* Sn2HfGeP4 (Cm, #8): PBE mean distance from the P site to its first shell of neighbours 2.519 Å
* CeTiO2S (P4/mmm): MACE-MPA-0 (machine-learned potential) formation energy -2.6 eV per atom
* PbSi4C5 (R3m, #160), under biaxial strain of -3.6% in the (0001) plane: r2SCAN calculated band gap 0.2 eV
* HgZnSeTe (R3m, #160), +2% [11-20] uniaxial strain: r2SCAN (remark: doubtful: the gap is so narrow that the bands may be crossed or inverted) calculated smallest direct gap 0.065 eV